| compound | symmetry | theory | result |
|---|---|---|---|
| Li3N2H16B3 | P2_1, #4 | DFT (r2SCAN) | hole effective mass along b 4.1 m_e; hole effective mass at 21° from the c* axis 7.1 m_e; valence-band hole effective mass at an angle of 21° to a 7.9 m_e |
| Sc2CrVO6 | R3 | r²SCAN+U | hole effective mass in the ab plane 25 m_e |
| CaRbIBr2 | P4mm, #99 | r²SCAN+rVV10 | hole effective mass in the ab plane 3.5 m_e; mh* (∥ c) 0.84 m_e |
| Ba2HI2Cl | P-4m2, #115 | r²SCAN+rVV10 | hole effective mass in the ab plane 3.1 m_e; mh* (∥ c) 2.2 m_e |
| NpCa3Na2S6 | C2/m, #12 | DFT (r2SCAN) | effective hole mass mh parallel to [101] 2.7 m_e; effective hole mass mh parallel to [10−1] 33 m_e |
| BaZnGeSe4 | Ama2 | r²SCAN+rVV10 | hole effective mass along b 0.98 m_e; a-axis hole effective mass 1.1 m_e; mh* (∥ c) 1.2 m_e |
| AlBa2SbSe5 | Cmc2_1, #36 | r²SCAN+rVV10 | a-axis hole effective mass 0.50 m_e; mh* (∥ c) 0.88 m_e; hole effective mass along b 2.8 m_e |
| Mn2MgO4 | I4_1/a, #88 | r²SCAN+U | hole effective mass in the ab plane 1.8 m_e; mh* (∥ c) 11 m_e |